AgHS (Aem2)
functional: PET-OMat-S+D3(BJ) (machine-learned potential)
remark: without LO-TO splitting
maximum zone-center phonon frequency (no LO-TO splitting): 2377 1/cm

Mo3Nb2 (R-3m), at 2 GPa
functional: HSE06
remark: without LO-TO splitting
maximum zone-center phonon frequency (no LO-TO splitting): 258 1/cm

Cd4Zn3S6Se (R3m), at 3 GPa
functional: HSE06
remark: without LO-TO splitting
maximum zone-center phonon frequency (no LO-TO splitting): 350 1/cm

NbGe2 (Fddd)
functional: PET-OMAD-S (machine-learned potential)
remark: without LO-TO splitting
maximum zone-center phonon frequency (no LO-TO splitting): 277 1/cm

InAgAuNi (I-4m2)
functional: HISS
remark: doubtful: differences from other cells or methods may come from unequal k-meshes, smearings or other settings; without LO-TO splitting
maximum zone-center phonon frequency (no LO-TO splitting): 173 1/cm

Rh6BaSi4 (P-6m2)
functional: PET-MAD-S 1.6 (machine-learned potential)
remark: without LO-TO splitting
maximum zone-center phonon frequency (no LO-TO splitting): 354 1/cm

Pt2MgCaO6 (R3)
functional: MACE-MPA-0+D3(BJ) (machine-learned potential)
remark: without LO-TO splitting
maximum zone-center phonon frequency (no LO-TO splitting): 588 1/cm

AlIn2Y2N5 (R-3m)
functional: HISS
remark: without LO-TO splitting
maximum zone-center phonon frequency (no LO-TO splitting): 693 1/cm

InCu4Mn (F-43m), uniaxially strained by +3% along [110]
functional: HSE06
remark: without LO-TO splitting
maximum zone-center phonon frequency (no LO-TO splitting): 296 1/cm

ordered In0.5Al0.5Si (P4/mmm)
functional: LDA
remark: without LO-TO splitting
maximum zone-center phonon frequency (no LO-TO splitting): 292 1/cm

Al4AsS3 (I4/mmm), uniaxially strained by +1.2% along [001]
functional: r2SCAN
remark: without LO-TO splitting
maximum zone-center phonon frequency (no LO-TO splitting): 286 1/cm

SnPbSSe (R3m)
functional: PBEsol
remark: without LO-TO splitting
maximum zone-center phonon frequency (no LO-TO splitting): 186 1/cm